Calculated properties

Task: estimate the HSE06 on r2SCAN geometries result for a Zn atom (bonded to 4 O; 2.14 Å from the defect) at an O vacancy (charge +2; the missing O was bonded to 1 In, 1 Ga and 1 Zn; nearest metals In at 1.8 Å, Zn at 2.1 Å, Ga at 2.5 Å, Zn at 2.8 Å and Zn at 3.1 Å) in amorphous InGaZnO4 of low density (5.24 g/cm³) (remark: such values missed their lab check; a learned potential made the glass; includes a lasting rearrangement of the glass).
Answer: zinc-67 quadrupolar coupling C_Q 37.0 MHz